r²SCAN+rVV10 gives a C atom (in C2H5S; bonded to 2 H, C and S) of reacted EtSH (split into C2H5S (on In) and H (on O)) on uncovered (111) face of In₂O₃ in its bixbyite form (surface coverage 0.56 nm⁻²) (remark: other products may be lower) a bond length C-H of 1.09 Å, a bond length C-C of 1.52 Å, a bond length C-S of 1.84 Å and a height above the adsorbate-free surface's top heavy atom of 2.3 Å.
r²SCAN+rVV10 gives a C atom (bonded to H, N and 2 C; C-N 1.46 Å, C-C 1.52 to 1.53 Å) of gaseous 1,3-diisopropyltriazene (Htriaz) (single molecule in vacuum) a bond length C-H of 1.09 Å.
r²SCAN+rVV10 predicts that a C atom (bonded to 3 H and Al) of intact adsorbed AlMe3 on adsorbate-free Rh(111) (surface coverage 1.01 nm⁻²) has a bond length C-H of 1.09 Å, a bond length C-Al of 1.95 Å and a height above the adsorbate-free surface's top heavy atom of 3.7 Å.
r²SCAN+rVV10 gives a C atom (bonded to 2 H, O and C) of intact adsorbed EtOH on bare NiSi(010), in the setting Pnma, whose b is the shortest axis (coverage 0.89 per nm²) (remark: the thin slab distorts; the surface is metastable, as it has a lower form) a bond length C-H of 1.09 Å, a bond length C-O of 1.48 Å, a bond length C-C of 1.50 Å and a height above the adsorbate-free surface's top heavy atom of 2.7 Å.
r²SCAN+rVV10 predicts that a C atom (in C9H24HfN3; bonded to 3 H and C; one of 3 alike) of the adsorbed product of the step Si-H* + Hf(NEtMe)4 → Si-Hf(NEtMe)3* + HNEtMe on H-terminated Si₀.₅Ge₀.₅(100)-(2×1) (one H per dimer atom) (surface coverage 0.82 nm⁻²) (remark: one random arrangement of the alloy; the product may have lower forms) has a bond length C-H of 1.09 Å, a bond length C-C of 1.53 Å and a height above the adsorbate-free surface's top heavy atom of 4.3 Å.
r²SCAN+rVV10 gives a C atom (in C4H10Al; bonded to 2 H, C and Al; C-C 1.53 Å, C-Al 1.97 Å) of reacted AlEt3 (split into C4H10Al (on O) and C2H5 (on Ga)) on bare non-crystalline InGaZnO₄ (surface coverage 0.86 nm⁻²) (remark: one small patch, and a learned potential made the glass; other products may be lower) a bond length C-H of 1.10 Å and a height above the adsorbate-free surface's top heavy atom of 1.1 Å.
r²SCAN+rVV10 predicts that a C atom (in C4H10AlO4; bonded to 3 H and O) of the adsorbed product of the step O-AlMe(OiPr)* + O3 → O-Al(OiPr)(OOOMe)* (earlier: AlMe2(OiPr) monomer binds at O-H and loses Me as CH4) on α-cristobalite SiO2(101) with 4.9 single silanols per nm² (coverage 0.61 per nm²) (remark: the product may have lower forms) has a bond length C-H of 1.09 Å, a bond length C-O of 1.42 Å and a height above the adsorbate-free surface's top heavy atom of 2.9 Å.
r²SCAN+rVV10 gives a C atom (bonded to 3 H and N; one of 4 alike) of intact adsorbed Zr(NEtMe)4 on pristine (0001) facet of α-phase Al₂O₃ (surface coverage 0.73 nm⁻²) a bond length C-H of 1.09 Å, a bond length C-N of 1.49 Å and a height above the adsorbate-free surface's top heavy atom of 2.7 Å.
HSE06 at r²SCAN's lattice predicts that C on O's site next to interstitial H in β-Ga2O3 (space group C2/m) (charge +3, at a 3-fold site of O, C1 but nearly Cs symmetry) has a bond length C-H (at the defect) of 1.091 Å.
r²SCAN+rVV10 gives a C atom (in C9H10O2Ru; bonded to 2 H, C and Ru) of reacted RuCpEt(CO)2 (inserted into a surface Si-N bond) on a-Si₃N₄ with 4.3 NH₂/nm² and 4.3 NH/nm² (surface coverage 0.86 nm⁻²) (remark: one small patch, and a learned potential made the glass; the surface is metastable, as it has a lower form; other products may be lower) a bond length C-H of 1.09 Å, a bond length C-C of 1.52 Å, a bond length C-Ru of 2.14 Å and a height above the adsorbate-free surface's top heavy atom of 2.4 Å.
r²SCAN+rVV10 predicts that a C atom (in C6H5S; bonded to H and 2 C) of reacted PhSH (split into C6H5S (on Ru) and H (on Ru)) on adsorbate-free Ru(0001) (surface coverage 0.99 nm⁻²) (remark: other products may be lower) has a bond length C-H of 1.09 Å, a bond length C-C of 1.44 Å and a height above the adsorbate-free surface's top heavy atom of 2.1 Å.
r²SCAN+rVV10 gives a C atom (bonded to 2 H and O, and to Ni of the surface) of intact adsorbed HCHO on clean NiAl(110) surface (surface coverage 1.08 nm⁻²) a bond length C-H of 1.09 Å, a bond length C-O of 1.46 Å, a bond length C-Ni (to the surface) of 1.93 Å and a height above the adsorbate-free surface's top heavy atom of 1.7 Å.
r²SCAN+rVV10 gives a C atom (bonded to H, 2 C and Mg; one of 5 alike) of intact adsorbed MgCp2 on Ir(111) with a quarter monolayer of O adsorbed at fcc hollows in a (2×2) pattern (surface coverage 0.98 nm⁻²) (remark: partly dissociated, with a bond stretched by over 18%) a bond length C-H of 1.08 Å, a shortest bond length C-C of 1.38 Å, a longest bond length C-C of 1.46 Å, a bond length C-Mg of 2.48 Å and a height above the adsorbate-free surface's top heavy atom of 1.9 Å.
r²SCAN+rVV10 gives a C atom (in C6H16NSi; bonded to 3 H and C; one of 4 alike) of reacted SiH3(NiPr2) (split into C6H16NSi (on O) and H (on Hf)) on bare monoclinic HfO2(-111) (coverage 0.76 per nm²) (remark: other products may be lower) a bond length C-H of 1.09 Å, a bond length C-C of 1.52 Å and a height above the adsorbate-free surface's top heavy atom of 2.5 Å.
r²SCAN+rVV10 gives a C atom (in C6H5S; bonded to H and 2 C, and to Co of the surface; C-C 1.43 to 1.44 Å, C-surface Co 2.32 Å; one of 2 alike) of reacted PhSH (split into C6H5S (on Co) and H (on Co)) on bare Co(0001) (coverage 1.19 per nm²) (remark: other products may be lower) a bond length C-H of 1.09 Å and a height above the adsorbate-free surface's top heavy atom of 2.0 Å.
r²SCAN+rVV10 predicts that a C atom (in C2H5S, which has no bond to the surface; bonded to 2 H, C and S) of the adsorbed product of the step OH* + EtSH → SEt* + H2O on hydroxylated MgO(111), with 13.1 bridging OH per nm² (coverage 1.09 per nm²) (remark: the product may have lower forms) has a bond length C-H of 1.09 Å, a bond length C-C of 1.52 Å, a bond length C-S of 1.83 Å and a height above the adsorbate-free surface's top heavy atom of 2.4 Å.